Relaxed structures from a DFT study of interstitial H at the Al core of the 30° Shockley partial in AlSb (F-43m)

They can include metastable forms and reference structures, such as a clean host or a free molecule. Learned potentials proposed many of the starting structures, and made any amorphous part.

The defect in the perfect supercell (Al288HSb288, net moment 1 μB), relaxed in r2SCAN:
577
Lattice="22.7057 -21.4071 0 22.7057 21.4071 0 0 0 17.4789" pbc="T T T"
Sb 22.707 -18.731 -0.001
Al 25.23 -17.839 -0.001
Sb 25.23 -15.163 -0.001
Al 20.183 -14.272 -0.001
Al 27.752 -14.271 -0.001
Sb 20.183 -11.595 -0.001
Sb 27.752 -11.595 -0.001
Al 15.137 -10.704 -0.001
Al 22.706 -10.704 -0.001
Al 30.275 -10.703 -0.001
Sb 15.136 -8.027 -0.001
Al 10.091 -7.135 -0.001
Al 17.659 -7.136 -0.001
Al 32.799 -7.136 -0.002
Sb 10.092 -4.459 -0.001
Sb 40.364 -4.457 0.01
Al 5.046 -3.567 0.003
Al 12.615 -3.567 -0.001
Al 35.324 -3.57 0.025
Sb 5.049 -0.892 -0.001
Sb 12.616 -0.892 -0.001
Sb 42.892 -0.891 0.001
Al 0.002 0.001 0.001
Al 7.571 0 -0.001
Al 15.139 0 -0.001
Sb 7.571 2.676 -0.001
Sb 15.139 2.676 -0.001
Al 10.093 3.568 -0.001
Al 17.661 3.569 0.002
Sb 10.093 6.244 -0.001
Sb 17.66 6.246 0.007
Al 12.615 7.135 0.001
Al 20.183 7.137 0.004
Sb 12.615 9.81 0.002
Sb 20.182 9.814 0.008
Sb 27.752 9.811 -0.001
Al 15.136 10.707 0.01
Al 22.705 10.704 0.005
Sb 15.134 13.382 0.013
Sb 22.704 13.38 0.007
Sb 30.274 13.381 0
Al 17.656 14.274 0.011
Al 25.227 14.272 0.004
Sb 25.228 16.947 0.007
Al 20.181 17.84 0.009
Al 21.445 -17.839 2.184
Sb 21.445 -15.163 2.184
Sb 29.014 -15.163 2.184
Al 16.399 -14.272 2.183
Al 23.968 -14.271 2.184
Sb 16.398 -11.595 2.183
Sb 23.967 -11.595 2.183
Sb 31.536 -11.595 2.184
Al 11.353 -10.703 2.183
Al 18.921 -10.704 2.183
Al 26.49 -10.703 2.184
Sb 11.353 -8.027 2.184
Sb 18.921 -8.028 2.183
Sb 26.49 -8.027 2.182
Sb 34.057 -8.027 2.186
Al 13.875 -7.135 2.184
Al 21.443 -7.136 2.183
Al 29.013 -7.136 2.182
Al 36.579 -7.129 2.203
Sb 6.31 -4.46 2.186
Sb 13.876 -4.459 2.184
Sb 21.442 -4.46 2.18
Sb 29.013 -4.459 2.179
Sb 36.576 -4.455 2.223
Al 8.832 -3.568 2.185
Al 16.398 -3.567 2.184
Al 23.964 -3.568 2.178
Al 31.538 -3.569 2.169
Al 39.098 -3.568 2.2
Sb 1.266 -0.892 2.184
Sb 8.832 -0.892 2.184
Sb 16.4 -0.892 2.183
Sb 23.969 -0.892 2.179
Sb 31.537 -0.892 2.17
Sb 39.105 -0.89 2.184
Al 3.788 0 2.184
Al 11.355 0.001 2.184
Al 18.924 -0.001 2.183
Al 26.494 -0.001 2.176
Al 34.061 -0.001 2.167
Al 41.627 0 2.184
Sb 3.786 2.676 2.184
Sb 11.355 2.676 2.184
Sb 18.924 2.675 2.184
Sb 26.492 2.676 2.178
Sb 34.059 2.677 2.178
Sb 41.628 2.676 2.183
Al 6.309 3.568 2.184
Al 13.878 3.567 2.184
Al 21.447 3.568 2.183
Al 29.016 3.566 2.176
Al 36.582 3.567 2.181
Sb 13.878 6.242 2.185
Sb 21.446 6.244 2.186
Sb 29.014 6.243 2.179
Sb 36.582 6.244 2.182
Al 8.831 7.136 2.184
Al 16.397 7.142 2.192
Al 23.969 7.135 2.184
Al 31.535 7.139 2.177
Sb 16.394 9.822 2.199
Sb 23.969 9.811 2.187
Sb 31.535 9.814 2.182
Al 11.353 10.705 2.186
Al 18.919 10.707 2.194
Al 26.491 10.703 2.185
Sb 18.916 13.384 2.197
Sb 26.491 13.379 2.187
Al 21.44 14.273 2.193
Al 29.013 14.272 2.186
Sb 21.436 16.949 2.197
Al 23.962 17.84 2.191
Sb 32.805 -4.458 4.346
Sb 35.322 -0.899 4.344
Sb 22.708 -18.731 4.369
Al 25.23 -17.839 4.369
Sb 17.661 -15.162 4.368
Sb 25.23 -15.163 4.368
Al 20.183 -14.271 4.369
Al 27.752 -14.271 4.369
Sb 12.615 -11.593 4.368
Sb 20.182 -11.595 4.368
Sb 27.751 -11.596 4.369
Al 15.137 -10.702 4.368
Al 22.705 -10.704 4.368
Al 30.274 -10.703 4.37
Sb 15.137 -8.026 4.369
Sb 22.704 -8.028 4.367
Sb 30.273 -8.028 4.367
Al 10.091 -7.136 4.369
Al 17.66 -7.135 4.369
Al 25.227 -7.137 4.367
Al 32.796 -7.133 4.373
Sb 10.092 -4.46 4.37
Sb 17.66 -4.459 4.368
Sb 25.22 -4.461 4.362
Sb 40.343 -4.454 4.395
Al 5.047 -3.568 4.37
Al 12.615 -3.567 4.369
Al 20.183 -3.568 4.368
Al 27.741 -3.569 4.359
Sb 5.048 -0.892 4.369
Sb 12.616 -0.892 4.369
Sb 20.185 -0.892 4.367
Sb 27.752 -0.892 4.361
Sb 42.896 -0.891 4.366
Al 0.005 0.001 4.368
Al 7.571 0 4.369
Al 15.139 0 4.369
Al 22.708 0 4.365
Al 30.277 -0.001 4.358
Al 37.842 0 4.371
Sb 7.57 2.676 4.368
Sb 15.139 2.676 4.369
Sb 22.708 2.676 4.367
Sb 30.276 2.677 4.36
Sb 37.844 2.677 4.366
Al 10.093 3.568 4.369
Al 17.662 3.567 4.369
Al 25.232 3.567 4.366
Al 32.795 3.579 4.358
Al 40.367 3.568 4.369
Sb 10.092 6.243 4.369
Sb 17.662 6.243 4.371
Sb 25.23 6.243 4.368
Sb 32.796 6.253 4.362
Al 12.616 7.133 4.369
Al 20.184 7.136 4.371
Al 27.753 7.135 4.366
Al 35.321 7.138 4.367
Sb 12.615 9.807 4.368
Sb 20.184 9.812 4.374
Sb 27.752 9.811 4.369
Al 15.13 10.72 4.387
Al 22.706 10.703 4.372
Al 30.275 10.703 4.369
Sb 15.123 13.403 4.399
Sb 22.706 13.379 4.374
Sb 30.275 13.38 4.37
Al 17.649 14.279 4.384
Al 25.229 14.271 4.372
Sb 25.231 16.947 4.371
Al 20.167 17.841 4.385
Al 35.338 -3.58 4.452
Sb 34.069 -8.04 6.545
Sb 28.993 -4.461 6.543
Al 31.511 -3.568 6.506
Sb 23.968 -0.892 6.55
Sb 31.536 -0.891 6.543
Sb 39.123 -0.898 6.542
Al 26.491 -0.002 6.548
Al 34.051 0.024 6.503
Al 41.637 0.001 6.55
Sb 26.493 2.675 6.55
Sb 34.054 2.697 6.541
Al 29.016 3.568 6.548
Al 21.446 -17.838 6.553
Sb 21.446 -15.162 6.553
Sb 29.013 -15.165 6.553
Al 16.4 -14.269 6.553
Al 23.968 -14.271 6.553
Sb 16.399 -11.593 6.553
Sb 23.966 -11.596 6.553
Sb 31.535 -11.597 6.555
Al 11.353 -10.703 6.554
Al 18.922 -10.702 6.553
Al 26.488 -10.704 6.553
Sb 11.353 -8.027 6.554
Sb 18.921 -8.026 6.553
Sb 26.487 -8.029 6.552
Al 13.876 -7.135 6.554
Al 21.444 -7.135 6.553
Al 29.01 -7.137 6.552
Al 36.564 -7.061 6.587
Sb 6.308 -4.46 6.555
Sb 13.876 -4.459 6.554
Sb 21.444 -4.459 6.552
Al 8.83 -3.568 6.555
Al 16.399 -3.568 6.553
Al 23.967 -3.568 6.552
Al 39.028 -3.578 6.582
Sb 1.265 -0.892 6.554
Sb 8.832 -0.892 6.554
Sb 16.401 -0.892 6.553
Al 3.787 0 6.554
Al 11.354 0 6.554
Al 18.924 0 6.553
Sb 3.786 2.676 6.553
Sb 11.354 2.676 6.553
Sb 18.924 2.676 6.554
Sb 41.63 2.678 6.553
Al 6.309 3.567 6.553
Al 13.877 3.567 6.554
Al 21.447 3.568 6.553
Al 36.584 3.571 6.55
Sb 13.877 6.243 6.555
Sb 21.446 6.244 6.556
Sb 29.014 6.245 6.55
Sb 36.583 6.248 6.552
Al 8.83 7.135 6.554
Al 16.4 7.133 6.555
Al 23.969 7.135 6.554
Al 31.537 7.136 6.552
Sb 16.401 9.808 6.557
Sb 23.968 9.811 6.557
Sb 31.536 9.813 6.553
Al 11.355 10.696 6.552
Al 18.921 10.705 6.559
Al 26.49 10.703 6.555
Sb 18.92 13.381 6.562
Sb 26.49 13.379 6.556
Al 21.443 14.271 6.559
Al 29.013 14.271 6.555
Sb 21.45 16.947 6.556
Al 23.971 17.84 6.555
Sb 36.488 -4.392 6.72
Sb 22.707 -18.732 8.738
Al 25.229 -17.841 8.739
Sb 17.666 -15.153 8.738
Sb 25.227 -15.166 8.738
Al 20.188 -14.266 8.738
Al 27.749 -14.277 8.739
Sb 12.614 -11.594 8.738
Sb 20.185 -11.591 8.738
Sb 27.744 -11.604 8.738
Al 15.137 -10.703 8.739
Al 22.707 -10.701 8.739
Al 30.264 -10.715 8.739
Sb 15.137 -8.027 8.739
Sb 22.706 -8.026 8.738
Sb 30.258 -8.045 8.739
Al 32.786 -7.184 8.726
Al 10.091 -7.136 8.739
Al 17.66 -7.135 8.739
Al 25.229 -7.135 8.739
Sb 10.092 -4.46 8.739
Sb 17.66 -4.459 8.738
Sb 25.229 -4.459 8.736
Sb 32.712 -4.532 8.667
Sb 40.377 -4.457 8.729
Al 5.046 -3.568 8.74
Al 12.615 -3.568 8.739
Al 20.183 -3.567 8.738
Al 27.755 -3.573 8.746
Sb 5.048 -0.892 8.739
Sb 12.616 -0.892 8.738
Sb 20.185 -0.891 8.737
Sb 27.751 -0.895 8.73
Sb 42.893 -0.891 8.738
Sb 35.364 -0.785 8.661
Al 0.002 0 8.74
Al 7.57 0 8.739
Al 15.139 0 8.738
Al 22.708 0 8.736
Al 30.272 0.002 8.731
Al 37.889 0.026 8.723
Sb 7.57 2.675 8.738
Sb 15.139 2.676 8.739
Sb 22.708 2.676 8.738
Sb 30.278 2.679 8.73
Sb 37.855 2.698 8.738
Al 10.092 3.567 8.739
Al 17.662 3.568 8.739
Al 25.232 3.567 8.736
Al 32.804 3.566 8.746
Al 40.375 3.581 8.738
Sb 10.092 6.242 8.739
Sb 17.661 6.244 8.741
Sb 25.23 6.243 8.738
Sb 32.798 6.244 8.736
Al 12.614 7.134 8.74
Al 20.183 7.136 8.741
Al 27.753 7.135 8.737
Al 35.32 7.136 8.738
Sb 12.615 9.808 8.739
Sb 20.183 9.812 8.744
Sb 27.752 9.811 8.739
Al 15.138 10.698 8.74
Al 22.705 10.704 8.742
Al 30.274 10.704 8.739
Sb 15.139 13.369 8.731
Sb 22.705 13.38 8.743
Sb 30.274 13.38 8.74
Al 17.656 14.274 8.748
Al 25.228 14.271 8.741
Sb 25.229 16.947 8.741
Al 20.189 17.84 8.739
Al 34.905 -3.272 9.458
H 34.119 -2.707 10.801
Al 21.447 -17.839 10.924
Sb 21.446 -15.162 10.923
Sb 29.013 -15.165 10.923
Al 16.399 -14.269 10.923
Al 23.968 -14.271 10.924
Sb 16.399 -11.593 10.923
Sb 23.966 -11.596 10.924
Sb 31.535 -11.599 10.923
Al 11.353 -10.703 10.924
Al 18.922 -10.702 10.924
Al 26.488 -10.704 10.924
Sb 11.352 -8.027 10.924
Sb 18.921 -8.026 10.923
Sb 26.489 -8.029 10.923
Sb 34.058 -8.031 10.924
Al 36.596 -7.181 10.932
Al 13.875 -7.135 10.924
Al 21.444 -7.135 10.923
Al 29.009 -7.126 10.924
Sb 6.308 -4.46 10.925
Sb 13.876 -4.459 10.924
Sb 21.444 -4.459 10.922
Sb 29.02 -4.453 10.929
Al 8.83 -3.568 10.924
Al 16.399 -3.568 10.923
Al 23.968 -3.568 10.921
Al 31.568 -3.577 10.889
Al 39.152 -3.567 10.93
Sb 1.264 -0.892 10.924
Sb 8.832 -0.892 10.924
Sb 16.4 -0.892 10.923
Sb 23.97 -0.892 10.92
Sb 31.544 -0.897 10.896
Sb 39.11 -0.89 10.922
Al 3.786 0 10.924
Al 11.354 0 10.924
Al 18.923 0 10.923
Al 26.494 -0.002 10.917
Al 34.08 -0.035 10.886
Al 41.63 0.001 10.923
Sb 3.786 2.675 10.924
Sb 11.354 2.675 10.923
Sb 18.923 2.676 10.924
Sb 26.493 2.675 10.92
Sb 34.057 2.663 10.927
Sb 41.631 2.678 10.922
Al 6.308 3.567 10.924
Al 13.877 3.567 10.924
Al 21.446 3.568 10.923
Al 29.017 3.566 10.917
Al 36.572 3.567 10.922
Sb 13.877 6.242 10.925
Sb 21.445 6.245 10.926
Sb 29.014 6.243 10.921
Sb 36.583 6.245 10.922
Al 8.83 7.134 10.924
Al 16.399 7.136 10.927
Al 23.968 7.136 10.924
Al 31.537 7.136 10.921
Sb 16.398 9.811 10.93
Sb 23.967 9.812 10.927
Sb 31.535 9.813 10.923
Al 11.353 10.702 10.925
Al 18.92 10.705 10.93
Al 26.49 10.703 10.925
Sb 18.921 13.38 10.931
Sb 26.489 13.38 10.926
Al 21.443 14.273 10.929
Al 29.012 14.272 10.925
Sb 21.445 16.949 10.928
Al 23.967 17.839 10.927
Sb 36.679 -4.528 10.974
Sb 22.708 -18.731 13.109
Al 25.23 -17.839 13.109
Sb 17.662 -15.162 13.107
Sb 25.229 -15.164 13.108
Al 20.184 -14.271 13.108
Al 27.752 -14.272 13.108
Sb 12.615 -11.594 13.108
Sb 20.183 -11.595 13.108
Sb 27.751 -11.597 13.108
Al 15.137 -10.703 13.108
Al 22.705 -10.704 13.108
Al 30.273 -10.705 13.107
Sb 15.137 -8.027 13.108
Sb 22.705 -8.028 13.108
Sb 30.272 -8.031 13.104
Al 10.091 -7.136 13.109
Al 17.66 -7.135 13.108
Al 25.227 -7.136 13.107
Al 32.795 -7.139 13.113
Sb 10.091 -4.46 13.109
Sb 17.66 -4.459 13.108
Sb 25.224 -4.46 13.108
Sb 32.808 -4.471 13.089
Sb 40.382 -4.459 13.128
Al 5.046 -3.568 13.11
Al 12.614 -3.568 13.109
Al 20.183 -3.567 13.107
Al 27.747 -3.573 13.102
Al 35.334 -3.578 13.083
Sb 5.048 -0.892 13.109
Sb 12.616 -0.892 13.108
Sb 20.184 -0.89 13.107
Sb 27.757 -0.895 13.1
Sb 35.337 -0.897 13.088
Sb 42.893 -0.891 13.109
Al 0.003 0.001 13.109
Al 7.57 0 13.109
Al 15.139 0 13.108
Al 22.708 0 13.105
Al 30.284 -0.006 13.086
Al 37.847 0.003 13.111
Sb 7.57 2.675 13.108
Sb 15.139 2.676 13.109
Sb 22.707 2.677 13.107
Sb 30.28 2.673 13.099
Sb 37.846 2.679 13.103
Al 10.093 3.567 13.109
Al 17.661 3.568 13.109
Al 25.231 3.567 13.105
Al 32.802 3.572 13.1
Al 40.368 3.569 13.106
Sb 10.092 6.242 13.109
Sb 17.66 6.244 13.112
Sb 25.229 6.244 13.108
Sb 32.797 6.248 13.107
Al 12.615 7.134 13.11
Al 20.183 7.137 13.111
Al 27.753 7.135 13.106
Al 35.321 7.136 13.106
Sb 12.615 9.809 13.11
Sb 20.182 9.813 13.114
Sb 27.751 9.812 13.109
Al 15.14 10.694 13.123
Al 22.704 10.704 13.112
Al 30.273 10.704 13.108
Sb 15.143 13.365 13.13
Sb 22.705 13.38 13.114
Sb 30.273 13.38 13.11
Al 17.66 14.272 13.118
Al 25.227 14.272 13.112
Sb 25.229 16.948 13.112
Al 20.193 17.84 13.121
Al 21.445 -17.839 15.293
Sb 21.445 -15.163 15.293
Sb 29.014 -15.163 15.293
Al 16.399 -14.272 15.292
Al 23.968 -14.271 15.293
Sb 16.398 -11.595 15.293
Sb 23.967 -11.595 15.293
Sb 31.537 -11.595 15.293
Al 11.353 -10.703 15.293
Al 18.921 -10.704 15.293
Al 26.49 -10.703 15.293
Sb 11.353 -8.027 15.293
Sb 18.921 -8.027 15.293
Sb 26.491 -8.028 15.291
Sb 34.062 -8.031 15.294
Al 13.875 -7.135 15.293
Al 21.444 -7.136 15.293
Al 29.015 -7.136 15.29
Al 36.581 -7.125 15.307
Sb 6.306 -4.459 15.295
Sb 13.876 -4.459 15.293
Sb 21.442 -4.46 15.293
Sb 29.017 -4.46 15.285
Sb 36.572 -4.452 15.311
Al 8.829 -3.568 15.294
Al 16.398 -3.567 15.292
Al 23.965 -3.568 15.292
Al 31.545 -3.576 15.273
Al 39.094 -3.571 15.305
Sb 1.264 -0.891 15.294
Sb 8.832 -0.892 15.293
Sb 16.4 -0.891 15.292
Sb 23.97 -0.892 15.289
Sb 31.545 -0.897 15.273
Sb 39.11 -0.894 15.293
Al 3.786 0.001 15.294
Al 11.354 0 15.293
Al 18.923 0.002 15.293
Al 26.495 -0.002 15.284
Al 34.07 -0.006 15.271
Al 41.63 -0.001 15.294
Sb 3.787 2.676 15.293
Sb 11.354 2.675 15.293
Sb 18.922 2.678 15.294
Sb 26.493 2.675 15.288
Sb 34.061 2.673 15.284
Sb 41.629 2.676 15.292
Al 6.309 3.568 15.293
Al 13.877 3.567 15.294
Al 21.445 3.569 15.293
Al 29.017 3.564 15.284
Al 36.583 3.566 15.289
Sb 13.877 6.243 15.295
Sb 21.444 6.245 15.296
Sb 29.015 6.242 15.289
Sb 36.582 6.243 15.291
Al 8.831 7.136 15.294
Al 16.4 7.132 15.3
Al 23.967 7.136 15.293
Al 31.536 7.137 15.291
Sb 16.401 9.806 15.307
Sb 23.966 9.813 15.297
Sb 31.535 9.813 15.293
Al 11.355 10.703 15.295
Al 18.921 10.704 15.302
Al 26.489 10.704 15.295
Sb 18.921 13.38 15.304
Sb 26.489 13.38 15.296
Al 21.444 14.272 15.302
Al 29.011 14.272 15.295
Sb 21.451 16.947 15.306
Al 23.972 17.84 15.3
Sb 17.661 -15.163 17.477
Sb 12.614 -11.595 17.477
Sb 22.706 -8.027 17.477
Sb 30.275 -8.027 17.476
Al 25.229 -7.136 17.476
Sb 17.658 -4.46 17.477
Sb 25.23 -4.46 17.474
Sb 32.8 -4.46 17.465
Al 20.18 -3.567 17.476
Al 27.756 -3.57 17.471
Sb 20.185 -0.891 17.476
Sb 27.756 -0.893 17.468
Sb 35.322 -0.894 17.464
Al 22.708 0 17.474
Al 30.281 -0.005 17.461
Al 37.845 -0.002 17.476
Sb 22.708 2.676 17.476
Sb 30.278 2.673 17.468
Sb 37.844 2.676 17.475
Al 25.231 3.567 17.474
Al 32.801 3.565 17.47
Al 40.366 3.567 17.477
Sb 25.23 6.243 17.477
Sb 32.798 6.243 17.473
Al 27.753 7.134 17.474
Al 35.321 7.135 17.475
Al 30.273 10.706 17.477
